Formula  Space group  Case  Method  Result
Bi31MoAs16S31Cl  Pm  -  DFT-HSE06  calculated band gap Eg 0.43 eV
monoclinic SrB₂O₃F₂  P2₁/c  -  DFT-r2SCAN  calculated Eg (direct) 8.54 eV
cubic Sr₃SbBr₃  I4₁32  (411)-oriented surface  DFT-r2SCAN  E_surf 0.36 J/m^2
trigonal KPb₄V₃O₁₂  P-3  (0001)-oriented surface  DFT-r2SCAN  E_surf 0.26 J/m^2